Crystal & Space group & Case & Theory & Result \\
\hline
Ag$_2$GaS$_4$Y & No. 1 & self-localized hole & r²SCAN & energy gain upon self-trapping 0.15 eV; energy level above the valence band maximum 0.57 eV; lattice deformation energy 0.42 eV \\
AgB$_4$FO$_6$(001) surface & No. 5 & F termination above B & r²SCAN & surface formation energy 0.11 J/m2 \\
La6Sb5Te & C2/m & (10-1) surface, ending in La6Sb5Te over La6Sb5Te & r2SCAN+rVV10 & mean in-plane tensile surface stress 0.9 N/m \\
BaBi$_2$O$_6$(011) surface & No. 70 & O termination above O and Bi & r²SCAN & vertical relaxation of surface oxygen (negative towards the centre of the slab) -0.08 Å \\